At the a search for surface states (r2SCAN) level, stannite Cu2ZnSiTe4 (space group I-42m) (remark: may differ on a face or cut of like energy; a narrow gap among heavy atoms, without spin-orbit coupling) shows a calculated reach of empty surface states into the gap of 0.00 eV, a calculated reach of filled surface states into the gap of 0.00 eV and a calculated part of the gap that surface states fill of 0.00 eV.
According to a search for surface states (r2SCAN), antiperovskite Mg₃SbN (remark: may differ on a face or cut of like energy) has a calculated reach of empty surface states into the gap of 0.02 eV, a calculated reach of filled surface states into the gap of 0.00 eV and a calculated part of the gap that surface states fill of 0.02 eV.
At the a search for surface states (r2SCAN+rVV10) level, monoclinic Cd₂P₃Cl (space group C2/c, no. 15) shows a calculated reach of empty surface states into the gap of 0.00 eV, a calculated reach of filled surface states into the gap of 0.00 eV and a calculated part of the gap that surface states fill of 0.00 eV.
According to a search for surface states (r2SCAN), Cd5SeS4 (space group R3m) has a calculated reach of empty surface states into the gap of 0.00 eV, a calculated reach of filled surface states into the gap of 0.00 eV and a calculated part of the gap that surface states fill of 0.00 eV.
At the a search for surface states (r2SCAN) level, ZnBeO2 (space group I-42d) (remark: may differ on a face or cut of like energy) shows a calculated reach of empty surface states into the gap of 0.00 eV, a calculated reach of filled surface states into the gap of 0.09 eV and a calculated part of the gap that surface states fill of 0.09 eV.
According to a search for surface states (r2SCAN+rVV10), PrCuS2 (space group P21/c) (remark: may differ on a face or cut of like energy; 4f levels left out) has a calculated reach of empty surface states into the gap of 0.00 eV, a calculated reach of filled surface states into the gap of 0.05 eV and a calculated part of the gap that surface states fill of 0.05 eV.
At the a search for surface states (r2SCAN) level, trigonal SrCd₂P₂ (space group P-3m1, no. 164) (remark: may differ on a face or cut of like energy) shows a calculated reach of empty surface states into the gap of 0.00 eV, a calculated reach of filled surface states into the gap of 0.00 eV and a calculated part of the gap that surface states fill of 0.00 eV.
At the a search for surface states (r2SCAN) level, SnGe3O8 (space group Immm) (remark: may differ on a face or cut of like energy) shows a calculated reach of empty surface states into the gap of 0.06 eV, a calculated reach of filled surface states into the gap of 0.42 eV and a calculated part of the gap that surface states fill of 0.49 eV.
According to a search for surface states (r2SCAN), monoclinic Ag₃PbP₇ (space group P2₁/m, no. 11) (remark: may differ on a face or cut of like energy; a narrow gap among heavy atoms, without spin-orbit coupling) has a calculated reach of empty surface states into the gap of 0.65 eV, a calculated reach of filled surface states into the gap of 0.00 eV and a calculated part of the gap that surface states fill of 0.65 eV.
According to a search for surface states (r2SCAN), zircon-type ScVO₄ has a calculated reach of empty surface states into the gap of 0.02 eV, a calculated reach of filled surface states into the gap of 0.37 eV and a calculated part of the gap that surface states fill of 0.39 eV.
At the a search for surface states (r2SCAN+rVV10) level, monoclinic Zn₂Sn₂Sb₃P (space group C2, no. 5) (remark: may differ on a face or cut of like energy) shows a calculated reach of empty surface states into the gap of 0.00 eV, a calculated reach of filled surface states into the gap of 0.00 eV and a calculated part of the gap that surface states fill of 0.00 eV.
According to a search for surface states (r2SCAN), TaSb3O7 (space group C2221) (remark: the crystal distorts in a learned potential) has a calculated reach of empty surface states into the gap of 0.00 eV, a calculated reach of filled surface states into the gap of 0.00 eV and a calculated part of the gap that surface states fill of 0.00 eV.
According to a search for surface states (r2SCAN), monoclinic Sm₂HgO₄ (space group C2/m, no. 12) (remark: may differ on a face or cut of like energy; 4f levels left out) has a calculated reach of empty surface states into the gap of 0.00 eV, a calculated reach of filled surface states into the gap of 0.20 eV and a calculated part of the gap that surface states fill of 0.20 eV.
At the a search for surface states (r2SCAN) level, 14H-SiC (space group P3m1) (remark: may differ on a face or cut of like energy) shows a calculated reach of empty surface states into the gap of 0.72 eV, a calculated reach of filled surface states into the gap of 0.46 eV and a calculated part of the gap that surface states fill of 1.18 eV.
According to a search for surface states (r2SCAN), tetragonal Ga₂SiSe (space group I-42d, no. 122) has a calculated reach of empty surface states into the gap of 0.25 eV, a calculated reach of filled surface states into the gap of 0.02 eV and a calculated part of the gap that surface states fill of 0.27 eV.
According to a search for surface states (r2SCAN), rhombohedral BaPb(BO₃)₂ (space group R-3, no. 148) (remark: may differ on a face or cut of like energy) has a calculated reach of empty surface states into the gap of 0.41 eV, a calculated reach of filled surface states into the gap of 0.37 eV and a calculated part of the gap that surface states fill of 0.77 eV.
According to a search for surface states (r2SCAN+rVV10), tetragonal Mg₄Te₃S (space group I-42m, no. 121) (remark: may differ on a face or cut of like energy) has a calculated reach of empty surface states into the gap of 0.00 eV, a calculated reach of filled surface states into the gap of 0.20 eV and a calculated part of the gap that surface states fill of 0.20 eV.
According to a search for surface states (r2SCAN+rVV10), tetragonal Ag₂ZnSnS₄ (space group I-42m, no. 121) has a calculated reach of empty surface states into the gap of 0.00 eV, a calculated reach of filled surface states into the gap of 0.00 eV and a calculated part of the gap that surface states fill of 0.00 eV.
According to a search for surface states (r2SCAN), BaSrTi2O6 (space group P4/mmm) (remark: may differ on a face or cut of like energy; the crystal distorts in a learned potential) has a calculated reach of empty surface states into the gap of 0.15 eV, a calculated reach of filled surface states into the gap of 1.18 eV and a calculated part of the gap that surface states fill of 1.33 eV.
According to a search for surface states (r2SCAN), cubic Pb₆GeO₈ (space group F-43m, no. 216) has a calculated reach of empty surface states into the gap of 0.00 eV, a calculated reach of filled surface states into the gap of 0.14 eV and a calculated part of the gap that surface states fill of 0.14 eV.
According to a search for surface states (r2SCAN), defect chalcopyrite ZnGa₂Se₄ (remark: may differ on a face or cut of like energy) has a calculated reach of empty surface states into the gap of 0.00 eV, a calculated reach of filled surface states into the gap of 0.69 eV and a calculated part of the gap that surface states fill of 0.69 eV.
At the a search for surface states (r2SCAN) level, In3AlN4 (space group Cm) (remark: may differ on a face or cut of like energy) shows a calculated reach of empty surface states into the gap of 0.00 eV, a calculated reach of filled surface states into the gap of 0.26 eV and a calculated part of the gap that surface states fill of 0.26 eV.
At the a search for surface states (r2SCAN) level, rhombohedral Ca₂PI (space group R-3m, no. 166) shows a calculated reach of empty surface states into the gap of 0.00 eV, a calculated reach of filled surface states into the gap of 0.02 eV and a calculated part of the gap that surface states fill of 0.02 eV.
At the a search for surface states (r2SCAN) level, tetragonal Be₂SnGeP₄ (space group I-4, no. 82) (remark: may differ on a face or cut of like energy) shows a calculated reach of empty surface states into the gap of 0.56 eV, a calculated reach of filled surface states into the gap of 0.00 eV and a calculated part of the gap that surface states fill of 0.56 eV.
According to a search for surface states (r2SCAN+rVV10), chalcopyrite AgAlTe₂ (remark: may differ on a face or cut of like energy) has a calculated reach of empty surface states into the gap of 0.03 eV, a calculated reach of filled surface states into the gap of 0.00 eV and a calculated part of the gap that surface states fill of 0.03 eV.
According to a search for surface states (r2SCAN+rVV10), tetragonal AgAl₃As₂Te₂ (space group P-4m2, no. 115) has a calculated reach of empty surface states into the gap of 0.00 eV, a calculated reach of filled surface states into the gap of 0.00 eV and a calculated part of the gap that surface states fill of 0.00 eV.
At the a search for surface states (r2SCAN) level, CaAl2Si2-type BaMg₂As₂ (space group P-3m1, no. 164) shows a calculated reach of empty surface states into the gap of 0.00 eV, a calculated reach of filled surface states into the gap of 0.00 eV and a calculated part of the gap that surface states fill of 0.00 eV.
According to a search for surface states (r2SCAN+rVV10), cubic HgZn₃Se₄ (space group P-43m, no. 215) (remark: may differ on a face or cut of like energy) has a calculated reach of empty surface states into the gap of 0.00 eV, a calculated reach of filled surface states into the gap of 0.05 eV and a calculated part of the gap that surface states fill of 0.05 eV.
At the a search for surface states (r2SCAN) level, orthorhombic Ti₃GeO₈ (space group C222, no. 21) (remark: may differ on a face or cut of like energy) shows a calculated reach of empty surface states into the gap of 0.00 eV, a calculated reach of filled surface states into the gap of 0.24 eV and a calculated part of the gap that surface states fill of 0.24 eV.
According to a search for surface states (r2SCAN+rVV10), orthorhombic SrZrSe₃ (space group Pnma, no. 62) has a calculated reach of empty surface states into the gap of 0.00 eV, a calculated reach of filled surface states into the gap of 0.00 eV and a calculated part of the gap that surface states fill of 0.00 eV.
According to a search for surface states (r2SCAN), cubic Al₈SbAs₇ (space group F-43m, no. 216) has a calculated reach of empty surface states into the gap of 0.26 eV, a calculated reach of filled surface states into the gap of 0.00 eV and a calculated part of the gap that surface states fill of 0.26 eV.
At the a search for surface states (r2SCAN) level, Y2HfO5 (space group Cmcm) (remark: may differ on a face or cut of like energy) shows a calculated reach of empty surface states into the gap of 0.07 eV, a calculated reach of filled surface states into the gap of 0.31 eV and a calculated part of the gap that surface states fill of 0.38 eV.